Simulation summary

crystal, space group, functional, undoped thermopower at 900 K with ∇T along a [μV/K], intrinsic c-axis thermopower at 900 K [μV/K]
BeCu2GeS4, #121, HSE06+SOC, -373, 444